Computed values

Q: What does r2SCAN-D4//ωB97X-D3(BJ) give for gaseous ZrOI (name: iodooxozirconium) (remark: not checked against measurements; probably a little low, as the bonds to iodine come out too short)?
A: The vertical electron affinity is 1.42 eV and the negative-ion vertical detachment energy is 1.55 eV.

Task: estimate the DFT-r2SCAN result for Al vacancy in Al5W (space group P6322) (the 6g Al site).
Answer: point-defect relaxation volume from a 216-site supercell calculation -4.0 Å3 and minimum distance between the vacant lattice site and Al 2.62 Å

Task: estimate the PBEsol + non-self-consistent spin-orbit coupling on rescaled r2SCAN geometries result for a freestanding 1.12 nm thick membrane with (111) surface orientation, made of IrAl (space group Pm-3m) (conduction along [1-21] at 300 K, 13 layers of atoms, each face ending in aluminum) (remark: not checked against measurements).
Answer: ballistic Landauer conductance per unit width at μ − E_F = -0.2 eV 8.29 G₀/nm, ballistic Landauer conductance per unit width at μ − E_F = -0.1 eV 7.71 G₀/nm, ballistic Landauer conductance per unit width at μ − E_F = +0.1 eV 7.44 G₀/nm and ballistic Landauer conductance per unit width at μ − E_F = +0.2 eV 6.63 G₀/nm

Task: estimate the r2SCAN+rVV10 result for HBr-covered Ge(100), 3.1 molecules/nm² adsorbed on the clean p(2×2) buckled-dimer reconstruction (1.28 nm² supercell) (remark: from a provisional projection).
Answer: average H–Ge ICOHP of added H bonded to 1 Ge -6.13 eV and mean ICOBI per H–Ge bond, added H with 1 Ge neighbors 0.93

Task: estimate the HSE06 on r2SCAN geometries result for a Ga atom (neighbours O at 1.90, 1.91, 1.97 and 2.02 Å; H at 1.72 Å; nearest metal Ga at 3.11 Å; 1.72 Å from the defect) at an O vacancy holding one H (charge +1; as H on metal; the missing O was bonded to 1 In and 2 Ga; nearest metals Ga at 2.1 Å, Ga at 2.5 Å, In at 3.1 Å, Ga at 3.2 Å and Ga at 3.6 Å) in amorphous In-Ga mixed oxide with a molar In-to-Ga ratio of 2:1 (remark: such values missed their lab check; a learned potential made the glass).
Answer: C_Q (e²qQ/h) of ⁷¹Ga 13.8 MHz and η (EFG) 0.20

Q: What does rev-vdW-DF2//r2SCAN+rVV10 give for S* on a-Al2O3, OH density 7.2 nm⁻² (coverage 0.90 per nm², reacted: SOH (with OH from the surface, on Al)) (remark: not checked against measurements; one small patch, and a learned potential made the glass; the surface is metastable, as it has a lower form; other products may be lower)?
A: The reactive adsorption energy from the gas (negative if exothermic) is -1.71 eV.

Q: What does HSE06 on r2SCAN geometries give for an O atom (bonded to 2 Ga and 1 Zn; 2.88 Å from the defect) at an O vacancy holding two H (charge 0; as two H on metals; the missing O was bonded to 1 In and 2 Ga; nearest metals Ga at 1.6 Å, In at 2.2 Å, Ga at 2.5 Å, Zn at 2.9 Å and Ga at 3.6 Å) in amorphous InGaZnO4 with a low mass density of 5.53 g cm⁻³ (remark: such values missed their lab check; a learned potential made the glass)?
A: The ¹⁷O quadrupole coupling C_Q (eQV_zz/h) is 5.03 MHz.

Task: estimate the r2SCAN+rVV10 result for an unsupported 6-cation-layer (001) slab cleaved from ferroelectric o-HfO2 (Pca21) (pristine surfaces, polar along [001], lateral lattice parameters relaxed, initial cell areas, faces identified by the initial polarization) (remark: this method missed its lab check; the film left that phase as it relaxed, and what it became depends on the search).
Answer: expansion (+) or contraction (−) of the 1–2 cation layer spacing relative to bulk (numbering starts at the face the polarization points toward) 3.1 %, expansion (+) or contraction (−) of the 2–3 cation layer spacing relative to bulk (numbering starts at the face the polarization points toward) 7.3 %, expansion (+) or contraction (−) of the 3–4 cation layer spacing relative to bulk (numbering starts at the face the polarization points toward) 3.9 %, expansion (+) or contraction (−) of the 4–5 cation layer spacing relative to bulk (numbering starts at the face the polarization points toward) 7.3 % and expansion (+) or contraction (−) of the 5–6 cation layer spacing relative to bulk (numbering starts at the face the polarization points toward) 3.1 %

Q: What does DFT-r2SCAN give for an interstitial nickel atom in TiN (titanium nitride) (space group Fm-3m)?
A: The partial charge on nickel from Bader analysis is 0.33 e, the local magnetic moment on Ni is 0.0 μB, the defect relaxation volume is 15.6 Å3, the nearest Ni–N separation is 1.92 Å and the nearest Ni–Ti separation is 2.16 Å.

Task: estimate the harmonic transition-state theory on r2SCAN+rVV10//rev-vdW-DF2 result for the Al(C2H5)2 + TiCl4 → Al(C2H5)2Cl + TiCl3 reaction with all species adsorbed on Al-terminated Al3Ti(110) (remark: the same calculation in rev-vdW-DF2 missed its lab check on barriers; may include the slab's own magnetism).
Answer: log10 of the forward rate coefficient in s⁻¹ per surface site at 200 °C, for unit coverages of the reactants 7.1, log10 of the forward rate coefficient in s⁻¹ per surface site at 300 °C, for unit coverages of the reactants 8.1, log10 of the forward rate coefficient in s⁻¹ per surface site at 400 °C, for unit coverages of the reactants 8.8 and log10 of the reverse reaction rate per site in s⁻¹ at unit coverages and 300 °C 10.2

Q: What does TASK give for O_i near the a-HfO2/a-InGaZnO4 interface (1.4 Å deep in the amorphous InGaZnO4 measured from interface #1, number of bonds: 1 to O for charge +2 e, 1 to Ga and 3 to Zn for charge -2 e) (remark: one site in one model; includes a wider rearrangement of the stack; the defect moves or rebonds away from this site; not converged with the cell's size; the same calculation in HSE06 missed its lab check)?
A: The U_eff = E(q+1) + E(q−1) − 2E(q) at q = +1 is -1.28 eV.

Q: What does HSE06-D3(BJ)//r2SCAN+rVV10 give for the etch reaction GaF3(s) + 2 HI(g) → GaFI2(g) + 2 HF(g) of bulk GaF3 crystal (space group R-3c) (remark: only r2SCAN+rVV10 has a lab check's verdict)?
A: The energy of the overall reaction per atom removed is 1.14 eV.

Task: estimate the PBEsol ΔSCF on HSE06 geometries result for an N atom (bonded to 3 Si at 1.68 to 1.71 Å; 3.6 Å into the amorphous Si3N4 from the interface at the N face (000-1) of Al0.25Ga0.75N) in a stack of Si3N4/Al0.25Ga0.75N stack with interfaces on the polar Al0.25Ga0.75N faces (remark: atoms' shifts narrowly missed their lab check; one small model of the interface; includes this model's interface dipole).
Answer: N 1s binding energy shift relative to the average inside the Al0.25Ga0.75N layer -0.15 eV, initial-state shift ΔE_B of the N 1s level relative to its mean in the interior of the Al0.25Ga0.75N -0.96 eV and core-hole screening contribution to the N 1s shift with respect to the average line in the interior of the Al0.25Ga0.75N 0.81 eV

Task: estimate the r2SCAN+rVV10 result for the etch step (*Si)2(*SiCl)Si• + CHF3(g) → (*Si)2(*SiCl)SiF + CHF2(g) (the dangling bond taking F from CHF3) on Cl-terminated Si(100)-(2×1) (one Cl per dimer atom) (cell area 1.18 nm²) (remark: its k-points omit Γ, so the gap may be too wide).
Answer: slab LUMO energy vs. vacuum after reaction, with any gas-phase product removed -4.77 eV

Q: What does HSE06 on r2SCAN geometries give for an O atom (neighbours Zn at 1.93 Å (which has 4 O), Zn at 2.03 Å (4 O), In at 2.17 Å (5 O), In at 2.29 Å (4 O); 2.9 Å from the defect) at an O vacancy (charge +1; the missing O was bonded to 1 In and 2 Zn; nearest metals In at 2.0 Å, Zn at 2.5 Å, Zn at 2.9 Å, Zn at 2.9 Å and Zn at 3.0 Å) in non-crystalline In–Ga–Zn oxide with [In]:[Ga]:[Zn] = 1:3:6 (remark: a learned potential made the glass; it may ionize in a larger cell; this form is never the stable one in HSE06)?
A: The s contribution to the local spin moment in the PAW sphere is 0.010 electrons and the on-site p spin magnetisation within the PAW radius is 0.032 electrons.

Q: What does HSE06-D3(BJ)//r2SCAN+rVV10 give for the reaction C4H12NOSi* + H2 → C4H13NOSi + H* at a full inhibitor layer of bis(dimethylamino)dimethylsilane (bound by SiMe2(NMe2)2 + H* → SiC4H12N* + C2H7N; 2.3 per nm²) on hydroxylated monoclinic ZrO2(-111), with 4.5 bridging OH per nm² (1.33 nm² cell) (remark: r2SCAN+rVV10 missed its lab check on layers' densities and losses; other bonds change too)?
A: The overall reaction energy, separated reactants to separated products is 2.87 eV and the byproduct desorption energy, E_des is 1.43 eV.

Q: What does DFT-r2SCAN give for an iridium substitutional on aluminum in 2H-aluminum nitride?
A: The QTAIM charge of the Ir atom with the defect in the -4 charge state is -1.21 e.

Q: What does rev-vdW-DF2 give for SiF4 adsorbed on Si-terminated CoSi2(111)?
A: The change in zero-point vibrational energy (ZPVE) upon adsorption is 0.02 eV, the Bader net charge Q_ads is -0.05 e, the adsorbate-induced work function change, one adsorbate per 1.12 nm² is 0.00 eV and the highest harmonic wavenumber of the adsorbate is 981 1/cm.

Task: estimate the PBE0-D3(BJ)//ωB97X-D3(BJ) result for the gas-phase reaction e + TaOF2 → TaF2 + O⁺ + 2e (remark: not checked against measurements; a ground state's spin is unsure).
Answer: 0 K thermochemical threshold energy 21.63 eV

Task: estimate the ωB97M-V//ωB97X-D3(BJ) result for the gas-phase dissociative electron attachment e⁻ + iPrCpH → iPrCp⁻ + H (parent molecule: 1-isopropylcyclopentadiene) (remark: not checked against measurements).
Answer: 0 K thermochemical threshold energy 1.68 eV

Q: What does rev-vdW-DF2 give for a single Ru adatom on monolayer h-BN (remark: the same calculation in r2SCAN+rVV10 missed its lab check on barriers)?
A: The lowest hopping diffusion barrier is 0.347 eV.

Q: What does RPBE give for V_AlV_Mo in Al8Mo3 (space group C2/m) (unit cell angle β = 101°) (remark: not checked against measurements; uses lower magnetic states in which it wasn't relaxed)?
A: The binding energy (positive = bound) for Al vacancy and Mo vacancy is 0.69 eV.

Task: estimate the transition-state theory on r2SCAN+rVV10 result for the reaction SiH2Cl2(g) → SiHCl2* + H* (dissociative adsorption; SiHCl2 goes to the C atom and H to the Si atom) at two bonded surface atoms (bare Si and bare C) on otherwise H-saturated 4H-SiC(11-20) (1.07 nm² supercell) (remark: this method missed its lab check on barriers).
Answer: log10 of the reaction rate per free site in s⁻¹ from the gas at 1 Torr and 1100 °C 2.3, log10 of the reaction rate per free site in s⁻¹ from the gas at 1 Torr and 1350 °C 2.2, log10 of the reaction rate per free site in s⁻¹ from the gas at 1 Torr and 1600 °C 2.2, log10 of the surface reaction rate constant in s⁻¹, starting from the adsorbed state, at 1100 °C 11.5, log10 of the surface reaction rate constant in s⁻¹, starting from the adsorbed state, at 1350 °C 11.6 and log10 of the surface reaction rate constant in s⁻¹, starting from the adsorbed state, at 1600 °C 11.6

Task: estimate the r2SCAN+rVV10//rev-vdW-DF2 result for the reaction AlH2(N(CH3)2)* → AlH2* + N(CH3)2* on Al-terminated RuAl(100) (remark: the same calculation in rev-vdW-DF2 missed its lab check).
Answer: activation barrier relative to the adsorbed reactant 1.40 eV and TS energy vs. gas-phase reactant -1.56 eV

Q: What does a collision-limit estimate on ωB97M(2)//PBE0-D3(BJ) give for the gas-phase reaction La(OEt)3 → La(OEt)2 + OEt (remark: not checked against measurements)?
A: The upper limit of log10 k∞ (k∞ in s⁻¹) at 200 °C is -29.9, the upper limit of log10 k∞ (k∞ in s⁻¹) at 300 °C is -21.4 and the upper limit of log10 k∞ (k∞ in s⁻¹) at 400 °C is -15.3.

Q: What does r2SCAN+rVV10//rev-vdW-DF2 give for the dissociation of SiHCl3* into SiCl3* and H* on Si-terminated hexagonal MoSi2(10-11) (remark: not checked against measurements)?
A: The reaction energy relative to isolated adsorbed species, without coadsorbate interactions is -0.75 eV.

Q: What does optB88-vdW//rev-vdW-DF2 give for the reaction Co(Cp)* → Co* + (Cp)* on Co/Si-terminated CoSi(100) (remark: the same calculation in rev-vdW-DF2 missed its lab check; a much lower path may exist; DFT didn't follow the whole path)?
A: The activation barrier relative to the adsorbed reactant is 2.14 eV.

Task: estimate the r2SCAN+rVV10 result for a surface Ta atom (bonded to H and 10 Ta; level with the adsorbate-free surface's top heavy atom; one of 2 alike) beside reacted HCl (split into Cl (on Ta) and H (on Ta)) on clean Ta(110) (adsorbed at a surface density of 0.81 × 10¹⁴ per cm²) (remark: other products may be lower).
Answer: bonded Ta–H distance 2.01 Å, shortest Ta-Ta bond distance 2.76 Å and largest bond length d(Ta–Ta) 3.33 Å

Q: What does rev-vdW-DF2 give for adsorbed CH3O on the (111) surface of platinum (supercell area of 1.29 nm²)?
A: The φ (coverage 0.8 nm⁻²) is 5.39 eV, the mean Bader charge per adsorbate at 0.8 per nm² is -0.34 e, the φ (coverage 3.1 nm⁻²) is 5.05 eV, the mean Bader charge per adsorbate at 3.1 per nm² is -0.33 e, the φ (coverage 4.7 nm⁻²) is 4.70 eV and the mean Bader charge per adsorbate at 4.7 per nm² is -0.35 e.

Q: What does r2SCAN+rVV10 give for one copper atom on an unsupported 1T-TiS2 monolayer with two sulfur vacancies, one on each side, at the closest possible distance (relaxed adsorption geometry) (remark: this method missed its lab check)?
A: The perpendicular distance from the mid-plane of the sheet is 1.16 Å.

Q: What does ωB97X-D3(BJ) give for the product complex of the gas-phase ligand exchange RuCl4 + BH3 → RuHCl3 + BH2Cl (singlet) (remark: a ground state's spin is unsure)?
A: The molar entropy at 298 K and 1 bar referenced to the isolated reactants is -134.9 J/(mol K).

Q: What does DFT-r2SCAN give for the complex formed by a lithium substitutional on gallium and an interstitial lithium atom in alpha-gallium nitride (charge -1, Cs symmetry, local vibrational mode: the 2nd highest of 9 found about its light atoms, mainly a stretch of N-Li) (remark: further local modes may be missing; may lie within the host's longitudinal optical band)?
A: The harmonic wavenumber ν̃ is 772 1/cm, the harmonic wavenumber (⁶Li in place of ⁷Li at both of the defect's Li) is 782 cm-1 and the mode wavenumber in the harmonic approximation (one N 1.90 Å from the defect's Li labelled as ¹⁵N rather than ¹⁴N) is 760 1/cm.